Simulation summary

Calculations on Cd2SnGeO6 in R3 (on the lattice of Cu2SnGeO6) with PBEsol yield a mean distance to the nearest neighbour of 1.912 Å and a mean distance from the Cd site to its 6 nearest neighbours of 2.299 Å. Calculations on Zr3Nb3Ga2 in Pmm2 (on the lattice of Ta3Nb3Ga2) with PBEsol yield a mean distance to the nearest neighbour of 2.622 Å and a mean distance from the Zr site to its 14 nearest neighbours of 2.979 Å.